Calculated properties

beta-silicon nitride, substitutional Mg on the Si site, charge 0, spin 1, about Cs symmetry, nucleus: N with 2 Si at 1.73 Å and 1 Mg at 2.02 Å, 3.09 Å from the atom with the most spin by DFT-HSE06 → ¹⁴N HFC principal value A$_{ii}$ (lowest in magnitude) -6.19 MHz, ¹⁴N HFC principal value A$_{ii}$ (second largest in magnitude) -6.40 MHz, ¹⁴N HFC tensor principal value of greatest magnitude 44.2 MHz, core-polarization contribution to the ¹⁴N isotropic hyperfine coupling constant -16.6 MHz
amorphous In-Ga-Zn oxide (In:Ga:Zn = 2:1:1), 18 Ga atoms, defect-free, quenched sample 6 by HSE06 on r2SCAN geometries (remark: such values missed their lab check; a learned potential made the glass) → all-site mean magnitude of C_Q (eQV_zz/h) for ⁷¹Ga 17.6 MHz, average magnitude of C_Q(⁷¹Ga) for the 13 Ga atoms bonded to 4 O 18.1 MHz, average magnitude of C_Q(⁷¹Ga) for the 5 Ga atoms bonded to 5 O 16.2 MHz
surface reaction Al(N(CH$_3$)$_2$)_ad → Al_ad + N(CH$_3$)$_2$_ad on the (110) facet of Mo by harmonic transition-state theory on RPBE//rev-vdW-DF2 → log10(k$_f$/s⁻¹) at 200 °C 7.3, log10(k$_f$/s⁻¹) at 300 °C 8.3, log10(k$_f$/s⁻¹) at 400 °C 9.0, base-10 logarithm of the per-site reverse rate constant in s⁻¹ at 300 °C and unit coverages 7.9
amorphous indium zinc oxide with an atomic In:Zn ratio of 1:1, Zn atom (bonded to 4 O; 2.61 Å from the defect) at interstitial H (charge +1; as a hydroxyl; nearest metals Zn at 2.4 Å, In at 2.5 Å, Zn at 2.6 Å, In at 2.6 Å and In at 2.7 Å) by LAK on r2SCAN geometries (remark: such values missed their lab check; a learned potential made the glass) → C_Q (e²qQ/h) of ⁶⁷Zn -10.2 MHz
isolated neutral C–In atom pair, lowest-energy state found, zero impact parameter, as a function of c.m. collision energy by scalar-relativistic CCSD(T) (remark: not checked against measurements) → distance of closest approach r$_0$ at E = 1000 eV 0.4217 Å, distance of closest approach r$_0$ at E = 3000 eV 0.2695 Å
TiO$_2$ in the rutile structure with Al on 2 of the Ti sites and 1 O site left vacant in 16 formula units, lowest-energy ordering sampled, (110) thin film, 50% of the misfit with MoO$_2$ accommodated elastically, Cm structure, undistorted rutile axes labeled so that a ≤ b by DFT (LDA) (remark: the same calculation in r2SCAN+rVV10 missed its lab check; the rutile cell can't hold a distortion that may lower it; for one orientation of the dopants; the cell is polar, so this may be a frozen ferroelectric's response; r2SCAN+rVV10 missed a lab check of how strain shifts anatase's soft mode; undoped rutile TiO2 comes out much too soft) → soft-mode frequency along the a axis 70 cm^-1, soft-mode frequency along the b axis 70 cm^-1, frequency of the soft mode polarized along c 74 cm^-1, proportion of the ionic dielectric response along a arising from the soft phonon 0.34, relative weight of the soft mode in the phonon part of the permittivity (E ∥ b) 0.34, fractional soft-mode contribution to ε$_{ion}$ along c 0.51
quartz (silicon dioxide) in P3$_2$21, No. 154, pair made of substitutional C on the Si site and substitutional Hf on the Si site, defect charge of 0 by DFT-r2SCAN → atoms-in-molecules (AIM) charge of one oxygen atom 0.7 Å from the defect's center -1.24 e, atoms-in-molecules (AIM) charge of one oxygen atom 2.0 Å from the defect's center -1.40 e, atoms-in-molecules (AIM) charge of one oxygen atom 2.5 Å from the defect's center -1.39 e, avg. Bader charge (2 O sites, 2.6 Å from defect center) -1.41 e, atoms-in-molecules (AIM) charge of one oxygen atom 2.9 Å from the defect's center -1.43 e, atoms-in-molecules (AIM) charge of one oxygen atom 3.1 Å from the defect's center -1.44 e
bare Pt(111), (benzene)(1,3-cyclohexadiene)ruthenium adsorbed, 1.07 nm² cell by r2SCAN+rVV10 (remark: a lower, reacted state exists; its electronic state is in doubt) → shortest distance from the molecule's C to the surface's Pt 2.05 Å, max. Δd/d$_0$ of the molecule's Ru-C bonds on adsorption 12 %, net QTAIM (Bader) charge of the adsorbed species 0.55 e
second intermediate in the aqueous cleavage of the Si-O bond of Si(OSiH3)(OH)2-OSiH3 (a cluster model of SiO2) by water (helped by H2SO4), 3 further explicit waters, etchant at 1 mol/L, its parts already together, associative path; at this point: adduct by ωB97M-V/SMD//B3LYP-D4 → Wiberg bond index of the Si–O bond to the leaving group 0.38, intrinsic atomic orbital partial charge on the central silicon atom 1.88 e, partial charge on the leaving oxygen from intrinsic atomic orbital analysis -0.84 e
isolated neutral Ca–Sc atom pair, lowest-energy state found, with respect to the isolated atoms by scalar-relativistic Hartree-Fock (remark: not checked against measurements) → interatomic potential energy U(r) at r = 1.8 Å 7.395 eV, interatomic potential energy U(r) at r = 2 Å 4.557 eV, interatomic potential energy U(r) at r = 2.2 Å 2.966 eV, interatomic potential energy U(r) at r = 2.4 Å 1.931 eV, interatomic potential energy U(r) at r = 2.6 Å 1.237 eV, interatomic potential energy U(r) at r = 2.8 Å 0.782 eV
antipolar orthorhombic (Pbca) Hf0.5Zr0.5O2 with Ga on 6.25% of the cation sites and compensating vacancies on 1.56% of the O sites, stress-free, one quasi-random Hf15Zr15Ga2O63 cell by DFT-r2SCAN (remark: not checked against measurements) → smallest pseudocubic lattice constant 5.017 Å, intermediate pseudocubic lattice constant 5.080 Å, length of the longest pseudocubic cell edge 5.229 Å
N on O's site in amorphous In-Zn oxide (In:Zn = 2:1), charge 0, with N bonded to Zn at 1.94 Å, Zn at 2.11 Å, In at 2.20 Å, In at 2.21 Å by DFT-r2SCAN (remark: a learned potential made the glass) → q$_{Bader}$ of that N -1.19 e
Ru(0001) (clean surface), surface Ru atom (bonded to 12 Ru; 2.0 Å below the surface's top heavy atom; one of 16 alike) by r2SCAN ΔSCF on r2SCAN+rVV10 geometries → BE(Ru 3d5/2) relative to the Fermi edge with single-line experimental calibration 280.16 eV, Ru 3d5/2 CLS relative to the substrate component 0.17 eV, initial-state Ru 3d5/2 chemical shift referenced to the substrate signal 0.19 eV, final-state component of the Ru 3d5/2 CLS (referenced to the substrate line) -0.02 eV
Ir(111), with a quarter layer of O in fcc hollows (2×2), surface O atom (bonded to N of the adsorbate; 1.9 Å above the adsorbate-free surface's top heavy atom) beside reacted NF3 (split into NO (with O from the slab, with no bond to the surface) and 3 × F (on Ir)), coverage 0.98 per nm² by r2SCAN+rVV10 (remark: other products may be lower) → length of the O-N bond to the adsorbed species 1.10 Å
one Pb atom on free-standing monolayer 1H-NbS2 with one S vacancy in the upper face, where it lands from above by rev-vdW-DF2 (remark: the same calculation in r2SCAN+rVV10 missed its lab check) → height relative to the layer mid-plane (negative below) 2.65 Å
Ru(0001) under a methylated silica monolayer that faces it with 2 methyl groups and 2 hydroxyl groups per Si8O12 cell, low-k dielectric model by DFT-r2SCAN (remark: not checked against measurements; an idealized interface) → W$_{adh}$ 0.094 J m-2